First-principles data

indium-doped wurtzite AlN (16.7% of cation sites), (0001) epitaxial film, +1% biaxial strain, alloy modeled by one Al40In8N48 SQS by r2SCAN+rVV10 (remark: this method missed its lab check) → square of the thickness-mode electromechanical coupling factor kt 7.5 %
wurtzite ZnO co-doped with Na (4.17% of cation sites) and Sc (4.17% of cation sites), stress-free, Zn44Na2Sc2O48 SQS supercell, one configuration by PBEsol (remark: not checked against measurements) → square of the thickness-mode electromechanical coupling factor kt 8.7 %
wurtzite-type Al0.67Sc0.33N with charge-balanced vacancy concentrations of 2.08% on the cation sublattice and 2.08% on the N sublattice, stress-free, Al31Sc16N47 SQS supercell, one configuration by r2SCAN+rVV10 (remark: this method missed its lab check) → square of the thickness-mode electromechanical coupling factor kt 23.4 %
wurtzite GaN co-doped with Ca (8.33% of cation sites) and Ti (8.33% of cation sites), (0001) epitaxial film, +2% biaxial strain, alloy modeled by one Ga40Ca4Ti4N48 SQS by r²SCAN (remark: not checked against measurements) → square of the thickness-mode electromechanical coupling factor kt 5.7 %
indium-doped wurtzite Ga0.75Sc0.25N (12.5% of cation sites), stress-free, Ga30Sc12In6N48 SQS supercell, one configuration by HSE06 (remark: not checked against measurements) → square of the thickness-mode electromechanical coupling factor kt 6.9 %
wurtzite-type GaN with scandium on 50% of the cation sites, filling adjoining basal planes sequentially, Ga24Sc24N48 supercell, cell shape and volume relaxed to zero stress by HSE06 (remark: not checked against measurements) → square of the thickness-mode electromechanical coupling factor kt 5.0 %
wurtzite-type Al0.75Sc0.25N with charge-balanced vacancy concentrations of 2.08% on the cation sublattice and 2.08% on the N sublattice, stress-free, Al35Sc12N47 SQS supercell, one configuration by HSE06 (remark: the same calculation in r2SCAN+rVV10 missed its lab check) → square of the thickness-mode electromechanical coupling factor kt 20.8 %
wurtzite AlN with Mg on 8.33% of the cation sites and Zr on 8.33% of the cation sites, stress-free, one quasi-random Al40Mg4Zr4N48 cell by r2SCAN+rVV10 (remark: this method missed its lab check) → square of the thickness-mode electromechanical coupling factor kt 10.9 %
wurtzite AlN co-doped with Mg (25% of cation sites) and Ta (12.5% of cation sites), (0001) epitaxial film, +1% biaxial strain, alloy modeled by one Al30Mg12Ta6N48 SQS by LDA (remark: the same calculation in r2SCAN+rVV10 missed its lab check) → square of the thickness-mode electromechanical coupling factor kt 26.4 %
wurtzite AlN with Hf on 8.33% of the cation sites and C on 8.33% of the anion sites, stress-free, Al44Hf4C4N44 SQS supercell, one configuration by r2SCAN+rVV10 (remark: this method missed its lab check) → square of the thickness-mode electromechanical coupling factor kt 10.6 %
boron-doped wurtzite AlN (16.7% of cation sites), (0001) epitaxial film, -2% biaxial strain, alloy modeled by one Al40B8N48 SQS by PBEsol (remark: the same calculation in r2SCAN+rVV10 missed its lab check; linear only in small strains; functionals disagree widely) → square of the thickness-mode electromechanical coupling factor kt 1.0 %
gadolinium-doped wurtzite AlN (4.17% of cation sites), stress-free, Al46Gd2N48 SQS supercell, one configuration by r2SCAN+rVV10 (remark: this method missed its lab check) → square of the thickness-mode electromechanical coupling factor kt 7.2 %